First-principles data

Task: estimate the PET-MAD-S 1.6 (machine-learned potential) result for thallium on the aluminum site (TlAl) (15-fold site) in Al2Fe3Si3 (P-1) (1-in-8 replacement).
Answer: substitution energy E_sub 2.9 eV